1. (-111) facet of monoclinic ZrO₂, bare before replacement of O by 2 F at 6.8 nm⁻², recoil ejection of ZrF from the surface, kick along the outward normal to the group ZrF as a whole with ligands that it shared with its neighbours, which has 4 Zr-O, 3 Zr-F and 1 F-Zr bonds to the surface and whose Zr lies 2.95 Å below the highest atom, 1.33 nm² cell at 0 K, one trajectory after a recoil of 14.21 eV: r²SCAN molecular dynamics (remark: may be off, as the trajectory didn't conserve energy well) gain in potential energy (at 107.62 fs) 8.04 eV, gain in potential energy (at 136.34 fs) 8.74 eV, gain in potential energy (at 175.34 fs) 9.56 eV, gain in potential energy (at 217.34 fs) 9.55 eV, gain in potential energy (at 253.34 fs) 9.72 eV
2. β-Si₃N₄(0001) with surface densities of 6.0 nm⁻² for OH and 6.0 nm⁻² for NH, one impact of a neutral 50 eV Ar atom, incident along the normal, aimed at a point 0.1 Å from the highest Si atom, on a line that passes 0.96 Å from O 1.2 Å above the top and 1.84 Å from H 1.1 Å above the top, slab at 0 K, depths below the host's highest atom, negative above it: r²SCAN molecular dynamics (remark: one trajectory, not a mean) gain in potential energy (at 0.8 fs) -0.01 eV, gain in potential energy (at 5 fs) 0.14 eV, gain in potential energy (at 9.2 fs) 1.51 eV, gain in potential energy (at 13.4 fs) 7.39 eV, gain in potential energy (at 18.9 fs) 10.62 eV, gain in potential energy (at 25.7 fs) 21.67 eV
3. Cl/Si(100)-(2×1) (two Cl per dimer, one on each atom), one impact of a neutral 25 eV He atom, incident along the normal, aimed at a point 0.1 Å from the highest Si atom, on a line that passes 0.75 Å from Cl 1.9 Å above the top and 0.10 Å from Si at the top, slab at 0 K, depths below the host's highest atom, negative above it: r²SCAN molecular dynamics (remark: one trajectory, not a mean) gain in potential energy (at 13.4 fs) 4.98 eV, gain in potential energy (at 15.9 fs) 11.81 eV, gain in potential energy (at 26.3 fs) 9.25 eV, gain in potential energy (at 29.4 fs) 17.25 eV, gain in potential energy (at 38.7 fs) 6.51 eV, gain in potential energy (at 49.1 fs) 9.27 eV
4. clean Mo(110) surface after addition of 7.2 Br/nm², recoil ejection of MoBr2 from the surface, kick along the outward normal to the group MoBr2 as a whole with ligands that it shared with its neighbours, which has 10 Mo-Mo and 4 Br-Mo bonds to the surface and whose Mo lies 2.08 Å below the highest atom, 0.84 nm² cell at 0 K, one trajectory after a recoil of 9.642 eV: r²SCAN molecular dynamics gain in potential energy (at 244.53 fs) 8.06 eV, gain in potential energy (at 328.53 fs) 8.18 eV
5. clean Cu(111) surface after addition of 6.1 F/nm², recoil ejection of F from the surface, kick along the outward normal to the F atom, which has 3 F-Cu bonds to the surface and is outermost, 0.66 nm² cell at 0 K, one trajectory after a recoil of 4.32 eV: r²SCAN molecular dynamics gain in potential energy (at 8.32 fs) 0.78 eV, gain in potential energy (at 18.15 fs) 1.95 eV, gain in potential energy (at 28.29 fs) 2.72 eV, gain in potential energy (at 43.67 fs) 3.21 eV, gain in potential energy (at 62.07 fs) 3.45 eV
6. rearranged form of amorphous SiO2 with OH, recoil ejection of Si(OH) from the surface, kick along the outward normal to the group Si(OH) as a whole, which has 3 Si-O bonds to the surface and whose Si lies 1.69 Å below the highest atom, 1.45 nm² cell at 0 K, one trajectory after a recoil of 25.65 eV: r²SCAN molecular dynamics (remark: a learned potential made the glass) gain in potential energy (at 5.13 fs) 2.92 eV, gain in potential energy (at 10.38 fs) 7.54 eV, gain in potential energy (at 17.06 fs) 11.34 eV, gain in potential energy (at 24.55 fs) 13.90 eV, gain in potential energy (at 33.16 fs) 15.98 eV, gain in potential energy (at 43.54 fs) 17.04 eV
7. bare (010) surface of β-Ga₂O₃ in a reconstructed form, recoil ejection of O from the surface, kick 50° from the outward normal at a random open azimuth to the O atom, which has 2 O-Ga bonds to the surface and is outermost, 1.37 nm² cell at 0 K, one trajectory after a recoil of 9.368 eV: r²SCAN molecular dynamics gain in potential energy (at 7.97 fs) 2.04 eV, gain in potential energy (at 17.2 fs) 3.74 eV, gain in potential energy (at 27.83 fs) 4.98 eV, gain in potential energy (at 43.35 fs) 5.94 eV, gain in potential energy (at 66.94 fs) 6.66 eV
8. Si₀.₅Ge₀.₅(100) (2×1), H-capped on every dimer atom, with 3.3 nm⁻² of extra O added, recoil ejection of SiO from the surface, kick along the outward normal to the group SiO as a whole with ligands that it shared with its neighbours, which has 3 Si-Ge and 1 O-Si bonds to the surface and whose Si lies 3.54 Å below the highest atom, 1.22 nm² cell at 0 K, one trajectory after a recoil of 14.81 eV: r²SCAN molecular dynamics gain in potential energy (at 69.55 fs) 9.08 eV, gain in potential energy (at 80.13 fs) 8.68 eV, gain in potential energy (at 92.13 fs) 8.81 eV, gain in potential energy (at 104.11 fs) 9.12 eV, gain in potential energy (at 115.8 fs) 8.41 eV, gain in potential energy (at 127.72 fs) 8.41 eV
9. initially bare monoclinic HfO2(-111), then modified (O replaced by 2 Br: 5.3 per nm²), recoil ejection of HfBr2 from the surface, kick along the outward normal to the group HfBr2 as a whole, which has 3 Hf-Br and 1 Hf-O bonds to the surface and whose Hf lies 2.07 Å below the highest atom, 1.31 nm² cell at 0 K, one trajectory after a recoil of 12.2 eV: r²SCAN molecular dynamics (remark: may be off, as the trajectory didn't conserve energy well) gain in potential energy (at 20.04 fs) 1.42 eV, gain in potential energy (at 44.04 fs) 3.83 eV, gain in potential energy (at 71.81 fs) 5.34 eV, gain in potential energy (at 101.64 fs) 6.02 eV, gain in potential energy (at 139.95 fs) 6.56 eV, gain in potential energy (at 179.47 fs) 5.99 eV
10. bare (100)-oriented TiN surface, one impact of a neutral 25 eV O atom, incident along the normal, aimed at a point 0.1 Å from the highest Ti atom, on a line that passes 0.10 Å from Ti 0.2 Å below the top and 0.10 Å from N 2.2 Å below the top, slab at 0 K, depths below the host's highest atom, negative above it: r²SCAN molecular dynamics (remark: the pseudopotentials make the closest collision's repulsion too high; one trajectory, not a mean) gain in potential energy (at 23.7 fs) 3.98 eV, gain in potential energy (at 65.3 fs) 7.72 eV, gain in potential energy (at 148.9 fs) 6.20 eV
11. clean Al(110) surface after addition of 1.1 O/nm², recoil ejection of AlO from the surface, kick along the outward normal to the group AlO as a whole with ligands that it shared with its neighbours, which has 6 Al-Al and 2 O-Al bonds to the surface and whose Al lies 0.43 Å below the highest atom, 0.90 nm² cell at 0 K, one trajectory after a recoil of 6.105 eV: r²SCAN molecular dynamics gain in potential energy (at 9.97 fs) 0.76 eV, gain in potential energy (at 20.9 fs) 1.67 eV, gain in potential energy (at 34.32 fs) 1.83 eV, gain in potential energy (at 50.14 fs) 1.93 eV, gain in potential energy (at 64.28 fs) 2.02 eV, gain in potential energy (at 80.74 fs) 2.71 eV
12. initially bare W(110), then modified (added H: 28.3 per nm²), recoil ejection of WH from the surface, kick along the outward normal to the group WH as a whole, which has 10 W-W and 4 W-H bonds to the surface and whose W lies 1.73 Å below the highest atom, 0.85 nm² cell at 0 K, one trajectory after a recoil of 11.28 eV: r²SCAN molecular dynamics gain in potential energy (at 178.2 fs) 8.92 eV, gain in potential energy (at 249.14 fs) 7.97 eV, gain in potential energy (at 332.56 fs) 7.97 eV, gain in potential energy (at 420.19 fs) 8.39 eV
13. rearranged amorphous Al₂O₃ with OH, then modified by adding 0.9 HF per nm², recoil ejection of AlF(OH) from the surface, kick along the outward normal to the group AlF(OH) as a whole, which has 2 Al-O bonds to the surface and whose Al lies 2.05 Å below the highest atom, 1.11 nm² cell at 0 K, one trajectory after a recoil of 16.22 eV: r²SCAN molecular dynamics (remark: a learned potential made the glass) gain in potential energy (at 7.7 fs) 1.35 eV, gain in potential energy (at 15.67 fs) 3.33 eV, gain in potential energy (at 24.06 fs) 5.05 eV, gain in potential energy (at 32.89 fs) 6.43 eV, gain in potential energy (at 43.39 fs) 7.86 eV, gain in potential energy (at 55.39 fs) 9.09 eV
14. initially bare MgO(100), then modified (O replaced by 2 F: 11.4 per nm²), recoil ejection of Mg from the surface, kick along the outward normal to the Mg atom, which has 5 Mg-F bonds to the surface and lies 0.45 Å below the highest atom, 1.41 nm² cell at 0 K, one trajectory after a recoil of 15.9 eV: r²SCAN molecular dynamics gain in potential energy (at 44.31 fs) 10.52 eV, gain in potential energy (at 53.59 fs) 10.93 eV, gain in potential energy (at 66.15 fs) 11.76 eV, gain in potential energy (at 80.01 fs) 12.41 eV, gain in potential energy (at 92.56 fs) 12.65 eV
15. initially bare cubic TaN(100), then modified (added O: 7.8 per nm²), recoil ejection of O from the surface, kick along the outward normal to the O atom, which has 2 O-Ta bonds to the surface and is outermost, 0.77 nm² cell at 0 K, one trajectory after a recoil of 11.1 eV: r²SCAN molecular dynamics gain in potential energy (at 54.72 fs) 9.07 eV